Simulation summary

formula & space group & system & experiment & functional & result \\
\hline
rutile TiO$_{2}$ & P4$_{2}$/mnm & biaxial ε$_{∥}$ = +1%, (001) plane & unstrained TiO2 (rutile, P42/mnm): electronic permittivity 7.3 (square of refractive index), refractive index 2.584 (at 618 nm), size of the birefringence 0.287 (mean value) & LDA & lowest optical phonon frequency at Γ (imaginary shown as negative) 106.6 cm^-1; relative permittivity ε$_{r}$ (electronic contribution, averaged over directions) 7.979; n$_{avg}$ (long-wavelength limit, mean over directions) 2.825; linear birefringence (e-ray index minus o-ray index) 0.273 \\
half-Heusler MgCuBi & F$\bar{4}$3m & biaxially strained by +2.25% in the (110) plane, cell otherwise fixed & - & GGA-PBEsol & lowest optical phonon frequency at Γ (imaginary shown as negative) 126.2 cm^-1 \\